DFT results

compound  space group  case  functional  longitudinal modulus, as AMSET was given it [GPa]
Sn₂ZnBeAs₄  I-4  temperature: 300, bands: hse06, carriers: electrons, doping: 19  strained cells' stresses (r2SCAN)  119
PdSeS  P2₁2₁2₁  -  strained cells' stresses (r2SCAN+rVV10)  81
ZnMgTeSe  R3m  -  strained cells' stresses (r2SCAN)  76
ScY₂N₃  P-3m1  -  strained cells' stresses (r2SCAN+rVV10)  366
SrGeSe₂  P2₁/c  temperature: 600, bands: hse06, carriers: electrons, doping: 19  strained cells' stresses (r2SCAN+rVV10)  50
Al₂Cu₂TeS₃  C2  -  strained cells' stresses (r2SCAN)  124
AgMg2GaSe4  Pmn21  temperature: 600, bands: hse06, carriers: electrons, doping: 19  strained cells' stresses (r2SCAN)  76
ScCuBa₂O₄  P4/mmm  -  strained cells' stresses (r2SCAN+U+rVV10)  150
wakefieldite (yttrium vanadate)  -  temperature: 900, bands: hse06, carriers: electrons, doping: 19  strained cells' stresses (r2SCAN)  210
wurtzite-stannite copper cadmium germanium sulfide  -  -  strained cells' stresses (r2SCAN)  112
Na₂SiO₃ (disodium metasilicate)  Cmc2₁  -  strained cells' stresses (r2SCAN)  122
MgIn₂Te₄ (magnesium indium telluride)  I-4  -  strained cells' stresses (r2SCAN+rVV10)  47
TlSe-type thallium indium selenide  -  -  strained cells' stresses (r2SCAN+rVV10)  54
KYTe2  R-3m  -  strained cells' stresses (r2SCAN+rVV10)  59
SnSi₂Te₆  C2/c  -  strained cells' stresses (r2SCAN+rVV10)  36
AlCu₂BSe₄  I-4  -  strained cells' stresses (r2SCAN+rVV10)  140
PbSbO₂Cl  Cmcm  -  strained cells' stresses (r2SCAN+rVV10)  101
Zn₂AsI  I-42d  -  strained cells' stresses (r2SCAN)  64
Sn₃Rh₂S₃  R-3  -  strained cells' stresses (r2SCAN)  183
Sc₂Se₂S  C2/m  -  strained cells' stresses (r2SCAN)  107
SnCaBa  Pnma  temperature: 900, bands: hse06, carriers: electrons, doping: 19  strained cells' stresses (r2SCAN)  56
chalcopyrite silver selenogallate  -  -  strained cells' stresses (r2SCAN+rVV10)  80
Ba₃CoC₃N₃  P6₃/m  -  strained cells' stresses (r2SCAN)  89
Zn₃TeSe₂  Cc  temperature: 900, bands: hse06, carriers: holes, doping: 19  strained cells' stresses (r2SCAN)  97